DFT results

Within optB88-vdW//rev-vdW-DF2, the surface reaction CH3N(CH2)CH3_ads → CH3N(CH2)CH2_ads + H_ads on IrAl(110), Al/Ir termination (remark: the same calculation in rev-vdW-DF2 missed its lab check) is found to have a forward barrier Ea,fwd, referenced to the adsorbed reactant of 0.67 eV.
a single Ni adatom on free-standing monolayer h-BN containing a B monovacancy with its 3 edge atoms substituted by O was studied in rev-vdW-DF2 on r2SCAN+rVV10 geometries (remark: the same calculation in r2SCAN+rVV10 missed its lab check), where its binding strength at the deepest site, measured from the isolated atom (positive if bound) equals 0.55 eV and its energy of the most strongly bound site measured from the adatom state on the pristine sheet equals 0.57 eV.
Within scalar-relativistic r2SCAN, the isolated neutral C–P diatomic system (lowest electronic state found, spin-unrestricted) is found to have a ⟨S²⟩ at 1.3 Å of 0.77 and a ⟨S²⟩ at 1.4 Å of 0.78.
Within scalar-relativistic r2SCAN, the isolated neutral C–Rb diatomic system (lowest electronic state found, spin-unrestricted) is found to have a number of unpaired electrons (nα − nβ) at r = 0.9 Å of 1, a number of unpaired electrons (nα − nβ) at r = 1 Å of 1, a number of unpaired electrons (nα − nβ) at r = 1.1 Å of 1, a number of unpaired electrons (nα − nβ) at r = 1.2 Å of 1, a number of unpaired electrons (nα − nβ) at r = 1.3 Å of 1 and a number of unpaired electrons (nα − nβ) at r = 1.4 Å of 1.
the reaction SiF2(CH3)2* → SiF2CH3* + CH3* on Mo(110) was studied in harmonic transition-state theory on r2SCAN+rVV10//rev-vdW-DF2 (remark: the same calculation in rev-vdW-DF2 missed its lab check on barriers; DFT didn't follow the whole path), where its log10 of the forward rate coefficient in s⁻¹ at 200 °C equals 6.1, its log10 of the forward rate coefficient in s⁻¹ at 300 °C equals 6.9, its log10 of the forward rate coefficient in s⁻¹ at 400 °C equals 7.4, its log10 kb (s⁻¹ per site, unit coverages) at 300 °C equals -2.6 and its log10 of the reactive sticking coefficient at 300 °C equals -4.2.
Within rev-vdW-DF2//r2SCAN+rVV10, the reaction [C2H3O2]* + Mo(cht)(CO)3 → [C2H3O2]Mo(cht)(CO)2* + CO (Mo(cht)(CO)3 = tricarbonyl(cycloheptatriene)molybdenum) at a full inhibitor layer of acetic acid (bound by AcOH → C2H3O2* + ½ H2; 5.6 per nm²), less one molecule per cell, on bare TiN(100) (1.78 nm² cell) (remark: not checked against measurements; a spectator ligand has slipped on or left its metal; an unconfirmed saddle) is found to have a TS energy relative to separated reactants of 1.73 eV and a transition-state energy relative to the adsorbed state of 2.59 eV.
the NiSi(010) surface step CH3CH2CH3(ad) → CH3CH2CH2(ad) + H(ad) (Ni/Si-terminated, cell edges b < a < c) was studied in r2SCAN+rVV10//rev-vdW-DF2 (remark: not checked against measurements), where its reaction energy relative to isolated adsorbed species, without coadsorbate interactions equals -0.84 eV.
the aqueous-phase hydrolysis of the Ti-O linkage by H3O⁺ in the TiF3-OTi(OH)3 cluster representing TiO2 (3 further explicit waters, etchant at 1 mol/L, hydrolysis) was studied in r2SCAN-D4/SMD//B3LYP-D4 (remark: this method missed its lab check; probably too high, as the hydronium must stay beside the bond; includes the metal's uptake of water; the metal may hold too few waters; forms with a further bridge, which can be much lower, were left out), where its free energy of the pre-reaction complex with respect to the isolated reactants at 25 °C equals -18.4 kJ mol⁻¹, its ΔG‡ (Ti–O cleavage, 25 °C, vs. separated reactants) equals 36.0 kJ mol⁻¹ and its ΔG of the product complex vs. separated reactants (25 °C) equals 29.0 kJ mol⁻¹.